Calculated properties

Within DFT-LDA, the (001) MoCo<sub>2</sub>B<sub>4</sub> surface (space group Immm, orthorhombic) (film thickness 18.5 Å) is found to have a density of states within about 0.2 eV of the Fermi level of 0.346 states/eV per atom.
the (11-20) CoNiGe<sub>2</sub>Si<sub>2</sub> surface (space group R3m, rhombohedral) (film thickness 3.9 Å) was studied in DFT (PBEsol), where its density of states within about 0.2 eV of the Fermi level equals 0.549 states/eV per atom.
the (010) CoFe surface (space group Cmmm, orthorhombic) (film thickness 8.0 Å) was studied in DFT (PBEsol), where its density of states within about 0.2 eV of the Fermi level equals 0.936 states/eV per atom, its spin polarisation near the Fermi level equals -64.98 % and its largest spin moment on one atom equals 2.808 μB.
Within PBE+rVV10L, the (110) Li<sub>2</sub>AuGa surface (space group F-43m, cubic) (film thickness 8.7 Å) is found to have a density of states within about 0.2 eV of the Fermi level of 0.264 states/eV per atom.
Within r2SCAN meta-GGA, the (001) CoWP surface (space group Pnma, orthorhombic) (film thickness 13.4 Å) is found to have a density of states within about 0.2 eV of the Fermi level of 0.619 states/eV per atom.
Within PBE+rVV10L, a 2D form of NbWS<sub>4</sub> (space group Cm, monoclinic) (thickness 1 layer) is found to have a density of states within about 0.2 eV of the Fermi level of 0.462 states/eV per atom.
the (110) Ni<sub>2</sub>AuSn surface (space group Fm-3m, cubic) (film thickness 8.6 Å) was studied in DFT (PBEsol), where its density of states within about 0.2 eV of the Fermi level equals 0.632 states/eV per atom.
Within WC, the (100) surface of NaFeAs (space group P4/nmm) (5.8 Å film) (remark: doubtful) is found to have a density of states within about 0.2 eV of the Fermi level of 1.186 states/eV per atom.
the (010) InAlBi<sub>2</sub> surface (space group Amm2, orthorhombic) (film thickness 12.1 Å) was studied in PBE+D3(BJ) (remark: doubtful), where its density of states within about 0.2 eV of the Fermi level equals 0.599 states/eV per atom.
Within DFT (PBE), the (11-20) CuGa<sub>2</sub>SiN<sub>4</sub> surface (space group P-6m2, hexagonal) (film thickness 8.0 Å) is found to have a density of states within about 0.2 eV of the Fermi level of 0.210 states/eV per atom.
The (100) surface of TiSi (space group Cmmm) (3.7 Å film) was studied in vdW-DF-cx (remark: doubtful), where its density of states within about 0.2 eV of the Fermi level equals 0.983 states/eV per atom.
Au3CuSn4 (space group C2/m) was studied in PW91, where its density of states within about 0.2 eV of the Fermi level equals 0.353 states/eV per atom.
Within revPBE, the (110) PtNiSi<sub>2</sub> surface (space group P4mm, tetragonal) (film thickness 4.6 Å) is found to have a density of states within about 0.2 eV of the Fermi level of 0.232 states/eV per atom.
the (100) W<sub>3</sub>Mo<sub>2</sub> surface (space group C2/m, monoclinic) (film thickness 3.5 Å) was studied in DFT (PBEsol), where its density of states within about 0.2 eV of the Fermi level equals 0.834 states/eV per atom.
The (100) surface of PdNiGeSi (space group Pmn21) (3.5 Å film) was studied in DFT (PBE), where its density of states within about 0.2 eV of the Fermi level equals 0.505 states/eV per atom.
Within r2SCAN meta-GGA, the (001) TiAl<sub>2</sub> surface (space group Cmcm, orthorhombic) (film thickness 3.8 Å) is found to have a density of states within about 0.2 eV of the Fermi level of 1.145 states/eV per atom.